{"formula": "tetragonal CO2", "sg": "P42/mnm, No. 136", "case": "P42/mnm starting geometry", "xc": "DFT-LDA", "E − E(R-3c) [meV per atom]": -3.38}